Simulation summary

| formula | symmetry | functional | remark | highest zone-center phonon frequency [cm-1] | observed |
|---|---|---|---|---|---|
| rutile GeO$_2$ | #136 | AM05 | without LO-TO splitting | 811 | highest zone-centre phonon = 870 cm⁻¹ (rutile, B2g Raman) |